Simulation summary

transition-state theory on optB88-vdW//r²SCAN+rVV10 predicts that the reaction [C4H9S]* + Ru(dmbd)(CO)3 → [C4H9S]Ru(dmbd)(CO)2* + CO (Ru(dmbd)(CO)3 = tricarbonyl(2,3-dimethylbutadiene)ruthenium) at a full inhibitor layer of butanethiol (bound by BuSH → C4H9S* + ½ H2; 5.6 per nm²) on pristine TiN(100) (1.78 nm² supercell, gas pressure 10 Pa) (remark: not checked against measurements; from a constrained structure, not a true saddle; its electronic state is in doubt; the final products' energy is unknown; the reference layer relaxed to a lower form; with estimated vibrations) has a log10 of the net rate per site in s⁻¹ at 150 °C, for this reaction in the absence of competing ones of -58.8, a log10 of the net rate per site in s⁻¹ at 250 °C, for this reaction in the absence of competing ones of -48.2 and a log10 of the net rate per site in s⁻¹ at 350 °C, for this reaction in the absence of competing ones of -41.0.
a collision-limit estimate on ωB97M(2)//PBE0-D3(BJ) predicts that the gas-phase reaction [Y(SH)3]2 → 2 Y(SH)3 (remark: not checked against measurements) has an upper bound on log10(k∞/s⁻¹) at 200 °C of -10.7, an upper bound on log10(k∞/s⁻¹) at 300 °C of -5.3 and an upper bound on log10(k∞/s⁻¹) at 400 °C of -1.6.
harmonic transition-state theory on RPBE//rev-vdW-DF2 predicts that the elementary step H2O* → OH* + H* on F-covered Mo(110) with 10.7 preadsorbed F atoms per nm² (supercell area of 1.12 nm²) (remark: the layer has a lower arrangement that the search missed; the barrier may be too high, as the path starts above the reactants' lowest state) has a log10 of the forward rate constant in s⁻¹ at 200 °C of 4.3, a log10 of the forward rate constant in s⁻¹ at 300 °C of 5.9, a log10 of the forward rate constant in s⁻¹ at 400 °C of 7.0 and a log₁₀(k_−1/s⁻¹), reverse step, per site with θ = 1 for each reacting adsorbate, T = 300 °C of -2.6.
B2GP-PLYP-D3(BJ)//ωB97X-D3(BJ) gives the gas-phase ion-pair formation e⁻ + GaMe2(OH2) → GaMe(OH2)⁺ + CH3⁻ + e⁻ (remark: not checked against measurements) a reaction threshold energy from thermochemistry at 0 K of 8.42 eV.
HSE06 (relaxed in HSE06) predicts that a substitutional nitrogen impurity (N_O) in amorphous InGaZnO4 prepared by melt quenching at 3 K/ps (on a threefold O site with Ga (1.84, 1.86 Å) and In (2.20 Å) neighbors in the defect-free host, Fermi energy at the conduction band edge, with respect to ½N2 and ½O2) (remark: a learned potential made the glass; not checked against measurements, and a related check on crystals missed; one site in one model) has an E_form, charge state 0 of 4.66 eV and an E_form, charge state -1 of 3.38 eV.
transition-state theory on r²SCAN on r²SCAN+rVV10 geometries predicts that one HCl molecule in organosilicate glass (SiCOH) with CH2 as a quarter of its bridges (modelled as Si32C16O48H32) (remark: not checked against measurements; the glass is a bond-switching model; uncertain by an order of magnitude or more; a real film may be far more permeable; in some cells the top is approximate, as no saddle converged, or what the saddle joins is unconfirmed, or the barrier is only a lower bound for its path, or a lower path may be missing) has a log10 permeability in mol/(m s Pa) at 200 °C (dilute-gas limit, median of 5 cells) of -25.2 and a log10 permeability in mol/(m s Pa) at 400 °C (dilute-gas limit, median of 5 cells) of -22.1.
DFT-HSE06 gives a Ge dangling bond (backed by three Ge) with added H near the interface of nitrided GeO2 on Ge(001) (0.9 Å deep in Ge, measured from interface 2) (remark: one site in one model) a total spin moment in charge state 0 of 0.00 μ_B.
harmonic transition-state theory on r²SCAN+rVV10//rev-vdW-DF2 gives H2O* + I* -> HI* + OH* on Al/Ir-terminated IrAl (110) (remark: the same calculation in rev-vdW-DF2 missed its lab check on barriers; the saddle is mainly another motion than the bond's breaking) a log10 k_fwd (s⁻¹ per site, unit coverages) at 200 °C of -0.9, a log10 k_fwd (s⁻¹ per site, unit coverages) at 300 °C of 1.4, a log10 k_fwd (s⁻¹ per site, unit coverages) at 400 °C of 3.0 and a log₁₀(k_−1/s⁻¹), reverse step, per site with θ = 1 for each reacting adsorbate, T = 300 °C of 11.6.
r²SCAN+rVV10 gives a reorganized amorphous Si3N4 surface with NH2 and NH terminations after HF adsorption to a coverage of 3.4 nm⁻² (1.16 nm² supercell) (remark: a rebuilt layer, which a real surface needn't reach; one patch of a glass that a learned potential made) a broken back-bond count per simulation cell of 5.
r²SCAN + Boltzmann transport with a constant mean free path gives Be4B (P4/nmm) (r2SCAN structure) (remark: this method missed its lab check; so anisotropic that a polycrystal's value can lie far from the mean) an apparent carrier concentration from the magnitude of the mean Hall coefficient at 295 K of 8.92 ×10²² cm⁻³ and a ratio of Hall mobility to mean free path (in nm) at 295 K of 0.496 cm² V⁻¹ s⁻¹.
LAK on r²SCAN geometries predicts that an In atom (bonded to 6 O; 3.57 Å from the defect) at an O vacancy holding one H (charge +1; as H on metal; the missing O was bonded to 2 In and 1 Ga; nearest metals Ga at 1.6 Å, In at 2.2 Å, In at 2.6 Å, In at 3.2 Å and In at 3.6 Å) in amorphous In-Ga-Zn oxide (In:Ga:Zn = 3:1:1) (remark: such values missed their lab check, which had only other elements; a learned potential made the glass) has a ¹¹⁵In quadrupole coupling C_Q (eQV_zz/h) of -166 MHz.
DFT-PBEsol gives ZrO2 with molybdenum on 12.5% of its cation sites and charge-compensating vacancies on 6.25% of its cation sites, in the polar orthorhombic Pca2_1 phase (zero external stress, one Zr26Mo4O64 SQS supercell, one domain, index 1 for the long axis and 3 for the polar axis, pointing along P relative to fluorite) (remark: not checked against measurements) an elastic constant C44 of 58 GPa, an elastic constant C55 of 35 GPa and an elastic constant C66 of 72 GPa.
PBEsol on r²SCAN+rVV10 geometries gives a freestanding (010)-oriented Hf0.5Zr0.5O2 thin film 6 cation layers thick, cut from the ferroelectric orthorhombic Pca2_1 phase (polar axis along c, alternating Hf and Zr planes, 4 H2O adsorbed per 27 Å² surface cell on each side) (remark: not checked against measurements) a ΔE vs. bulk m-phase (P21/c) and free H2O at 0 K of -233.6 meV per cation and an energy of the uncleaved crystal above the bulk monoclinic phase (space group P21/c) of 55.2 meV per cation.
r²SCAN ΔSCF on r²SCAN+rVV10 geometries gives a surface Al atom (bonded to 3 O, and to F of the adsorbate; 0.2 Å above the adsorbate-free surface's top heavy atom) beside intact adsorbed SF6 on bare α-Al2O3(0001) (coverage 0.73 per nm²) (remark: its lab check passed, but had no case like this; its calibration, in a metal, may not carry over) an Al 2p3/2 core-level binding energy (CLBE, from the surface's pre-adsorption vacuum level, aligned to one measured peak) of 79.05 eV.
r²SCAN-D4//ωB97X-D3(BJ) predicts that FeI2(CO)4(g) dissociating to FeI2(CO)3(g) and CO(g) (remark: not checked against measurements; a ground state's spin is unsure) has a BDE at 0 K of 1.54 eV.
HSE06-D3(BJ)//r²SCAN+rVV10 gives the reaction PH2* → PH* + H* (decomposition of an adsorbed fragment; the group's H moves to a surface Si atom that is two bonds from its site, and its P atom bonds to a surface Si atom that is bonded to its site) at the two atoms of one dimer (Si-PH2 and Si-H) on otherwise clean Si(001)-2×1, strained by +1.5% in its plane (2.44 nm² cell) (remark: not checked against measurements; a bare dimer is flat rather than buckled in some state; on this stretched face a flat dimer may be lower) an energy of the products relative to the reactants of -0.20 eV and a ΔEr (product at best site found) of -0.54 eV.
DFT-r2SCAN predicts that F added to a threefold-coordinated Si atom (bonded to three C) near the 4H-SiC(1-100)–SiO2 interface (0.4 Å into the 4H-SiC from interface 2) (remark: one site in one model; the site was built around H, so may be tight; a lower structure may be missing; not checked against measurements) has a binding energy relative to an isolated F atom (positive if bound) with the Fermi level at the 4H-SiC valence band maximum of 4.42 eV, a fluorine binding energy referenced to the isolated atom (Fermi energy at the center of the 4H-SiC bandgap, positive if favorable) of 5.72 eV and a F binding energy Eb (free-atom reference, positive if bound, EF at the 4H-SiC CBM) of 6.23 eV.
DFT-r2SCAN predicts that the (102) twin boundary in monoclinic ZrO2 has a shortest O-O distance of 2.53 Å, a shortest O···Zr contact of 2.02 Å and a shortest Zr-Zr distance of 3.18 Å.
transition-state theory on HSE06-D3(BJ)//r²SCAN+rVV10 predicts that the reaction C5H13O2Si* + H2O → C5H14O3Si + H* at a full inhibitor layer of trimethoxy(propyl)silane (bound by Si(nPr)(OMe)3 + H* → SiC5H13O2* + CH4O; 2.0 per nm²) on a-TiO2 with a surface OH coverage of 4.1 per nm² (1.46 nm² supercell, gas pressure 10 Pa) (remark: r2SCAN+rVV10 missed its lab check on layers' densities and losses; one patch of a glass that a learned potential made; the reference surface relaxed to a lower form) has a log10 k_fwd (k_fwd in s⁻¹, adsorbed reactant) at 250 °C of -5.0.
a collision-limit estimate on PBE0-D3(BJ) gives the gas-phase reaction Zr(NMe2)3(OCH2CF3) → Zr(NMe2)3 + OCH2CF3 (remark: not checked against measurements) an upper bound on log10(k∞/s⁻¹) at 200 °C of -33.3, an upper bound on log10(k∞/s⁻¹) at 300 °C of -24.0 and an upper bound on log10(k∞/s⁻¹) at 400 °C of -17.4.
RPBE on r²SCAN geometries gives Na on Ta's site in amorphous Ta50Si20N30 (mean over sites) (remark: not checked against measurements; a learned potential made the glass) an E_sub (vs. bulk Na and bulk Ta) of 1.75 eV.
a mean-field microkinetic model on r²SCAN+rVV10//rev-vdW-DF2 (worse than guessing on published processes) gives the RuO4/NH3 thermal ALD process for Ru on Ru(0001) (doses: 10 Pa for 2 s then 100 Pa for 10 s, with 5 s purges) (remark: this model missed its lab check; self-limited growth, with solid RuO2 favoured) a net Ru deposition per ALD cycle at 400 °C of 0.47 atoms/nm².
CCSD(T)//PBE0-D3(BJ) predicts that the gas-phase reaction CrO2Cl2 → CrO2Cl + Cl (remark: the program warned about an electronic state; a large T1 diagnostic) has a reaction enthalpy for bond cleavage at 298 K of 291.3 kJ/mol.
optB88-vdW//rev-vdW-DF2 gives CH3CHC on Ni-terminated δ-Ni2Si(100), indexed with b < a < c (remark: the same calculation in rev-vdW-DF2 missed its lab check) an E_form using CH4 gas and H2 gas as references of 2.84 eV.